Q: What does DFT (PBEsol) give for CrPd3Co2O6 [C2/m] (+0.75% biaxial strain in the (001) plane)?
A: The longest distance from Cr to its first shell of neighbours is 1.942 Å and the strain normal to the (001) plane is -0.438 %.